| crystal | case | method | remark | Al-Cl bond length in the transition state (breaking bond) [Å] | TS imaginary mode frequency with a frozen slab (absolute value) [cm⁻¹] | net Bader charge of the adsorbate at the transition state [e] | ZPVE correction to the forward barrier height [eV] |
|---|---|---|---|---|---|---|---|
| reaction AlCpCl* → Al(Cp)* + Cl* on Al/Ru-terminated RuAl(110) | - | rev-vdW-DF2 | - | 2.81 | 110 | -0.03 | -0.01 |
| Al(CH3)2–Cl bond-breaking step Al(CH3)2Cl* → Al(CH3)2* + Cl* on Al-terminated Al3Ti(110) with 3.6 N(CH3)2 nm⁻² preadsorbed | cell cross-section 1.4 nm^2 | rev-vdW-DF2 | the layer rearranges into a higher form than its reference, and a lower one may exist | 2.87 | 65 | -0.22 | 0.02 |
| reaction AlCpCl* → Al(Cp)* + Cl* on Al/Cu-terminated η2-CuAl(001) (axes b < c < a) | - | rev-vdW-DF2 | - | 5.23 | 28 | -0.27 | 0.00 |